Simulation summary

* cubic diamond (carbon), complex of Be on a lattice site and O on a lattice site, μ_tot(q = -1) = 1 μB, μ_tot(q = -2) = 0 μB: HISS ΔQ (-1/-2) 0.65 amu^½ Å, ΔR_max between charge states -1 and -2 0.15 Å
* 4H-SiC [P63mc], P on C's site next to Ti on Si's site, on the quasi-cubic site of C and the quasi-cubic site of Si, net spin 0 μB at charge +1 and 1 μB at charge 0: DD-r²SCAN ΔQ (+1/0) 0.84 amu^½ Å, ΔR_max between charge states +1 and 0 0.09 Å
* O interstitial near the amorphous HfO2/monolayer WSe2 interface, d = 6.8 Å from interface 2 into a-HfO2, bonding: 3 Hf (q = 0), 3 Hf (q = -2): HSE06+D3(BJ) (remark: one site in one model; one charge is only metastable; the defect moves or rebonds away from this site; its depth differs with its charge; this method missed its lab check; includes rebonding) ΔQ (0/-2) 24.7 amu^½ Å
* β-silicon nitride [P6_3/m], C replacing Si, μ_tot(q = -2) = 0 μB, μ_tot(q = -3) = 1 μB: DFT-r2SCAN (remark: one charge is never the lowest (negative U)) ΔQ (-2/-3) 5.34 amu^½ Å, ΔR_max between charge states -2 and -3 0.90 Å
* Si (silicon), interstitial Si, μ_tot(q = +2) = 0 μB, μ_tot(q = +1) = 1 μB: DD-r²SCAN (remark: one charge is never the lowest (negative U)) ΔQ (+2/+1) 3.03 amu^½ Å, ΔR_max between charge states +2 and +1 0.51 Å
* β-gallium oxide [C2/m], complex of Hf replacing Ga and the Ga vacancy, Ga sites: CN = 4 to O, d_avg = 1.84 Å, and CN = 4 to O, d_avg = 1.84 Å, M = 2 μB (q = 0), 1 μB (q = -1): HISS (remark: it has rearranged away from the named sites; one charge is never the lowest (negative U)) ΔQ (0/-1) 2.83 amu^½ Å, ΔR_max between charge states 0 and -1 0.22 Å
* model 3 of an O vacancy near the interface of SiO2 on polar 4H-SiC faces, 0.6 Å into the amorphous SiO2 from interface 2, the C face, (000-1), of 4H-SiC against SiO2, at a site bonded to 1 C + 1 Si: DFT-HSE06 (remark: one site in one model; one charge is only metastable; not converged with the cell's size; this method missed its lab check; includes rebonding) ΔQ (+2/0) 12.1 amu^½ Å
* MgO (magnesium oxide), Nb replacing Mg, μ_tot(q = +3) = 0 μB, μ_tot(q = +2) = 1 μB: HISS ΔQ (+3/+2) 1.12 amu^½ Å, ΔR_max between charge states +3 and +2 0.11 Å
* BN [F-43m], N on B's site, net spin 1 μB at charge +1 and 0 μB at charge 0: DFT-r2SCAN ΔQ (+1/0) 0.97 amu^½ Å, ΔR_max between charge states +1 and 0 0.23 Å
* an O vacancy near the interface of amorphous SiO2 on β-Ga2O3(-201), 4.2 Å into the amorphous SiO2 from interface 2, at a site bonded to 2 Si: DFT-HSE06 (remark: one site in one model; this method missed its lab check; includes rebonding) ΔQ (+1/0) 14.9 amu^½ Å
* wurtzite ZnO [P63mc], Ir on Zn's site, net spin 1 μB at charge +2 and 2 μB at charge +1: DD-r²SCAN ΔQ (+2/+1) 3.12 amu^½ Å, ΔR_max between charge states +2 and +1 0.20 Å
* H atom in an interstitial position near the boundary between monoclinic ZrO2(001) and amorphous SiO2, amorphous SiO2 layer, 1.5 Å away from interface 1, bonded to 1 oxygen when the charge is +1 and to 1 silicon when it is -1: DFT-HSE06 (remark: one site in one model; includes a wider rearrangement of the stack; not converged with the cell's size; its depth differs with its charge; this method missed its lab check; includes rebonding) ΔQ (+1/-1) 24.3 amu^½ Å
* rhombohedral lanthanum aluminate [R-3c], Cu replacing Al, μ_tot(q = -1) = 1 μB, μ_tot(q = -2) = 0 μB: HISS ΔQ (-1/-2) 2.61 amu^½ Å, ΔR_max between charge states -1 and -2 0.15 Å
* HfZrO4 (HZO) [Pc], complex of Si replacing Hf and the O vacancy, 2Hf+1Zr-coordinated O site (mean 2.11 Å), net spin polarization 0 μB in the 0 charge state and 1 μB in the -1 charge state, -1 state taken in its metastable configuration: DFT-HSE06 (remark: it has rearranged away from the named sites) ΔQ (0/-1) 2.02 amu^½ Å, ΔR_max between charge states 0 and -1 0.18 Å
* anatase TiO2 [I41/amd], N on O's site, net spin 1 μB at charge +6 and 0 μB at charge +5, in a metastable form at charge +6: HISS (remark: it has rearranged away from the named sites; one charge is never the lowest (negative U); an unsure charge correction) ΔQ (+6/+5) 2.37 amu^½ Å, ΔR_max between charge states +6 and +5 0.19 Å
* interstitial O near the interface of HfO2/SiO2 on Si(110), 0.0 Å into the amorphous SiO2 from interface 1, the upper (110) face of Si against SiO2, bonded to 2 Si at charge +2, bonded to 2 Si at charge 0: DFT-HSE06 (remark: one site in one model; one charge is only metastable; its rebonding leaves an atom further out short of a bond; a charge may be bound only by the small cell; this method missed its lab check; includes rebonding) ΔQ (+2/0) 17.4 amu^½ Å
* cubic Y2O3 [Ia-3], Mn on Y's site, on the Y site with 6 O neighbours at a mean 2.28 Å, net spin 4 μB at charge +2 and 3 μB at charge +1: HISS (remark: the same atoms are lower as another defect) ΔQ (+2/+1) 2.85 amu^½ Å, ΔR_max between charge states +2 and +1 0.16 Å
* α-Al2O3 [R-3c], vacancy of O next to a vacancy of O, net spin 1 μB at charge -1 and 0 μB at charge -2: DFT-HSE06 ΔQ (-1/-2) 1.98 amu^½ Å, ΔR_max between charge states -1 and -2 0.23 Å
* zinc-blende GaP [F-43m], Rh on Ga's site, net spin 2 μB at charge 0 and 3 μB at charge -1, in a metastable form at charge 0: DFT-HSE06 ΔQ (0/-1) 1.96 amu^½ Å, ΔR_max between charge states 0 and -1 0.12 Å
* AlN (aluminum nitride), complex of Mg replacing Al and a H interstitial, net spin moment: 0 μB for charge 0, 1 μB for charge -1, metastable defect configuration for charge -1: DD-r²SCAN (remark: one charge is never the lowest (negative U)) ΔQ (0/-1) 1.61 amu^½ Å, ΔR_max between charge states 0 and -1 0.77 Å
* CuAu-I ordered GaInAs2 [P-4m2], Re replacing Ga, μ_tot(q = +1) = 1 μB, μ_tot(q = 0) = 0 μB: HISS ΔQ (+1/0) 1.22 amu^½ Å, ΔR_max between charge states +1 and 0 0.03 Å
* monoclinic hafnium oxide [P2_1/c], complex of C replacing O and Si replacing Hf, O sublattice position coordinated by 4 Hf atoms, mean separation 2.20 Å, total spin magnetization 1 μB (charge state +1), 0 μB (charge state 0): DD-r²SCAN (remark: it has rearranged away from the named sites; one charge is never the lowest (negative U)) ΔQ (+1/0) 2.82 amu^½ Å, ΔR_max between charge states +1 and 0 0.16 Å
* tetragonal strontium titanate [I4/mcm], Pd replacing Ti, μ_tot(q = 0) = 0 μB, μ_tot(q = -1) = 1 μB: DD-r²SCAN (remark: depends on the cell's size; may include a distortion of the host itself) ΔQ (0/-1) 2.27 amu^½ Å, ΔR_max between charge states 0 and -1 0.19 Å
* wurtzite GaN [P63mc], Li on Ga's site next to O on N's site, net spin 1 μB at charge 0 and 0 μB at charge -1: HISS ΔQ (0/-1) 2.00 amu^½ Å, ΔR_max between charge states 0 and -1 0.30 Å
* bixbyite indium oxide, Ag replacing In, In site in a shell of 6 O, mean radius 2.19 Å, charge states +1 and 0 with net moments of 1 μB and 0 μB respectively, the +1 state being metastable: DD-r²SCAN ΔQ (+1/0) 2.03 amu^½ Å, ΔR_max between charge states +1 and 0 0.20 Å
* zinc-blende GaAs [F-43m], Zn on Ga's site next to a vacancy of As, net spin 1 μB at charge -1 and 0 μB at charge -2: DFT-r2SCAN (remark: one charge is never the lowest (negative U)) ΔQ (-1/-2) 8.23 amu^½ Å, ΔR_max between charge states -1 and -2 0.72 Å
* oxygen vacancy near the GeO2/Ge(111) interface, distance to interface 1 = 4.7 Å, in a-GeO2, Ge coordination number 2: DFT-HSE06 (remark: one site in one model; one charge is only metastable; this method missed its lab check; includes rebonding) ΔQ (+2/+1) 14.7 amu^½ Å
* vacant O site near the interface between SiO2 and relaxed Si0.25Ge0.75(001), distance to interface 2 = 1.6 Å, in a-SiO2, Si coordination number 2: DFT-HSE06 (remark: one site in one model; one charge is only metastable; this method missed its lab check; includes rebonding) ΔQ (+1/0) 17.5 amu^½ Å
* α-quartz silica [P3_221], complex of C replacing O and a Cu interstitial, μ_tot(q = +1) = 2 μB, μ_tot(q = 0) = 1 μB: DFT-r2SCAN (remark: the spin is unsure) ΔQ (+1/0) 8.25 amu^½ Å, ΔR_max between charge states +1 and 0 0.96 Å
* sinoite (disilicon dinitride oxide), Cu replacing Si, μ_tot(q = +1) = 4 μB, μ_tot(q = 0) = 3 μB: DFT-r2SCAN (remark: one charge would lose its carrier to a band) ΔQ (+1/0) 1.12 amu^½ Å, ΔR_max between charge states +1 and 0 0.10 Å
* In vacancy close to the interface between HfO2 and the In-terminated InAs(001) surface, in the InAs slab, 1.0 Å away from its lower cation-terminated (001) boundary with HfO2 (interface no. 2), bonded neighbours 2 As and 2 O: DFT-HSE06 (remark: one site in one model; one charge is only metastable; the defect moves or rebonds away from this site; includes a wider rearrangement of the stack; this method missed its lab check; includes rebonding) ΔQ (-1/-2) 30.1 amu^½ Å
* monoclinic ZrO2 [P21/c], Sn on Zr's site, net spin 1 μB at charge -1 and 0 μB at charge -2: DFT-r2SCAN (remark: one charge is never the lowest (negative U)) ΔQ (-1/-2) 2.04 amu^½ Å, ΔR_max between charge states -1 and -2 0.19 Å